Calculated properties

Compound; Symmetry; System; Method; Remark; Surface energy σ [J/m²]
Zn₂GaNO₂(1 0 0) surface; Cmc2₁; 9.6 Å thick film; SevenNet-0 (machine-learned potential); -; 0.7
RhPtGe(1 1 0) surface; F4̄3m; 8.1 Å thick film; MS-PBEl; doubtful: it includes the strain energy of another functional's geometry; 1.7
NiAs-type NbS; P63/mmc; (11-20) surface, 4.9 Å film; SG4; doubtful: it includes the strain energy of another functional's geometry; 1.4
Al2CS; I-42d; (110) surface, 5.3 Å film; rMS-RPBEl; doubtful: it includes the strain energy of another functional's geometry; 1.5
Ti₂CO(1 1 0) surface; I4₁/amd; 9.0 Å thick film; MACE-MPA-0 (machine-learned potential); -; 2.8
BaPt₃(101̄0) surface; R3̄m; 7.9 Å thick film; GGA-PBEsol; -; 1.6
Ba₂RhPdGa(1 0 0) surface; P4/nmm; 8.9 Å thick film; r²SCAN; -; 0.7
NiCuAl₂(1 1 0) surface; Fm3̄m; 4.1 Å thick film; vdW-DF2; doubtful: it includes the strain energy of another functional's geometry; 0.8
Hf₅Fe₄Zn(1 1 0) surface; P4/mmm; 8.8 Å thick film; GGA-PBEsol; -; 2.2
La₃Pd₂CuAl₃(101̄0) surface; P6̄2m; 18.8 Å thick film; r²SCAN; -; 1.1
Rb₂Co₂NiS₄(1 1 0) surface; Fmmm; 7.3 Å thick film; HSE; doubtful: it includes the strain energy of another functional's geometry; 0.7
ordered ScTe₀.₅Se₀.₅(112̄0) surface; P6̄m2; 5.8 Å thick film; r2SCAN+SOC; doubtful: it includes the strain energy of another functional's geometry; 0.8
VCr₂Mn(1 1 0) surface; F4̄3m; 4.0 Å thick film; r²SCAN; doubtful: the cells may be in different spin or electronic states, so their differences needn't come from the stated change; 2.4
MgCuP(101̄0) surface; P6₃mc; 10.2 Å thick film; r2SCAN+rVV10; -; 1.2
cubic CaZrF6; Fm-3m; (001) surface, 12.8 Å film; WC; doubtful: it includes the strain energy of another functional's geometry; 0.3
Ta5Mn4Fe; P4/mmm; (110) surface, 4.3 Å film; r²SCAN; doubtful; 2.7